DFT results

formula, functional, remark, maximum zone-center phonon frequency (no LO-TO splitting) [cm^-1]
hexagonal close-packed elemental ruthenium, WC, without LO-TO splitting, 270